Computed values

r2SCAN meta-GGA gives the (131) surface of Hf6N5 (space group C2/m) a work function Φ of 2.61 eV.

r2SCAN meta-GGA predicts that the (0001) surface of Ti2TaSn2C2 (space group P-3m1) has a work function Φ of 5.07 eV.

r2SCAN meta-GGA predicts that the (112) surface of TiTcSi (space group Pnma) has a work function Φ of 4.47 eV.

r2SCAN meta-GGA predicts that ZrGa<sub>2</sub>Ge(010) (space group Cmcm) has a work function Φ of 4.62 eV.

DFT (PBEsol) gives TaNb<sub>4</sub>S<sub>4</sub>(110) (space group I4/m) a work function Φ of 3.51 eV.

r2SCAN meta-GGA gives TaIrGe(112) (space group Pnma) a work function Φ of 4.65 eV.

r2SCAN meta-GGA gives the (041) surface of MoTc2B (space group Cmcm) a work function Φ of 4.32 eV.

r2SCAN meta-GGA predicts that Ba<sub>2</sub>MnPd<sub>2</sub>(0001) (space group P-3m1) has a work function Φ of 2.47 eV.

r2SCAN meta-GGA predicts that the (10-12) surface of Ca6RhCu5As6 (space group P-62m) has a work function Φ of 3.52 eV.

r2SCAN meta-GGA predicts that ScRu<sub>3</sub>Be<sub>2</sub>Al<sub>6</sub>(10-11) (space group P6/mmm) has a work function Φ of 3.89 eV.

r2SCAN meta-GGA predicts that ScB<sub>4</sub>(221) (space group P4/mbm) has a work function Φ of 4.16 eV.

r2SCAN meta-GGA gives ScHfPt<sub>2</sub>(211) (space group Fm-3m) a work function Φ of 3.64 eV.